Task: estimate the HSE result for ordered Ta₀.₅Nb₀.₅W₂ (P3̄m1).
Answer: mean atomic volume 16 A^3/atom

Task: estimate the GW (G₀W₀@r²SCAN) result for Al2BP2As (P3m1).
Answer: calculated band gap E_g 1.9 eV

Task: estimate the PBEsol+SOC result for Ti₄MoCu₃ (P4/mmm).
Answer: calculated band gap E_g 0.0 eV

Q: What does AK13 give for InAl₂N₃ (P3m1) (+0.75% biaxial strain in the (10-10) plane)?
A: The orientationally averaged electronic relative permittivity ε_r,∞ is 4.903 and the polarization-averaged long-wavelength refractive index is 2.214.

Q: What does GGA-PBEsol give for cadmium metaborate (Cccm)?
A: The bulk modulus B is 130 GPa.

Task: estimate the HSE result for Ca3MgPAsI2 (Pm).
Answer: bulk modulus B 31 GPa

Q: What does optB88-vdW give for MgCdPd3Si (R3m) (remark: doubtful: it includes the strain energy of another functional's geometry)?
A: The energy relative to the composition-weighted average of Mg₂Pd₃Si and Cd₂Pd₃Si in their R3̄m forms is -12.25 meV/atom.

Q: What does HSE give for V₂MoO₈ (Cmm2) (-2.25% uniaxial strain along [010], other dimensions held)?
A: The calculated band gap E_g is 2.3 eV.

As measured, Sc2O2S (hexagonal, P63/mmc) has a formation enthalpy of -1828 kJ/mol (298 K).
Q: What does RPA@r²SCAN give for Sc2O2S (P-3m1)?
A: The formation enthalpy is -3.4 eV/atom.

Task: estimate the r²SCAN result for LiFeSn₂O₆ (R3) (remark: not the ground state).
Answer: m_h* (harmonic average over directions) 1.912 m_e and maximum spin magnetic moment on a single atom 4.061 μ_B

Task: estimate the BEEF-vdW result for Cd₆SSe₂Te₃ (Pm).
Answer: m_e* 0.06 m_e

Q: What does SevenNet-l3i5 (machine-learned potential) give for Ba2Sc2Si2O (I4/mmm) (remark: without LO-TO splitting)?
A: The ω_max(Γ) is 324 cm-1.

Q: What does PBEsol+DMFT give for CuSiO3 (Pmma) (-1.5% uniaxial strain along [010]) (remark: not the ground state)?
A: The max. long-lived d moment (PM state) is 0.853 μ_B and the largest equal-time local magnetic moment of any d shell is 0.935 μ_B.

Q: What does r²SCAN give for Zr4ZnSiC2 (P-6m2)?
A: The formation enthalpy is -0.7 eV/atom.

Task: estimate the r²SCAN+rVV10 result for Mg2Pb3S5 (R-3m) (-1% uniaxial strain along [1-100]).
Answer: energy relative to the unstrained structure 0.511 meV/atom and σ_uniaxial (tensile > 0) -0.723 GPa

Q: What does MACE-MPA-0 (machine-learned potential) give for ordered InAs₀.₅Sb₀.₅ (I4̄2d)?
A: The mean atomic volume is 33 A^3/atom.